First-principles data

Crystal	System	Functional	Remark	E(0/-1) − EV, with EV of amorphous InGa3Zn2O8 [eV]
N_O near the a-Al2O3/a-InGa3Zn2O8 interface	0.7 Å deep in the a-Al2O3 layer measured from interface 1, bonded to 3 Al	TASK	one site in one model; the same calculation in HSE06 missed its lab check	1.23